With r2SCAN+rVV10, we obtain for a free-standing (111) film of 5 cation layers cut from cubic (Fm-3m) HfO2 (at -1.5% biaxial strain, bare, held to its symmetry) (remark: not checked against measurements; keeps its phase only while its symmetry is held) a surface stress along the cell's 7.02 Å edge (positive if tensile) of 6.31 N/m, a surface stress perpendicular to the cell's 7.02 Å edge (positive if tensile) of 6.30 N/m and a magnitude of the shear surface stress along the cell's 7.02 Å edge of 0.01 N/m.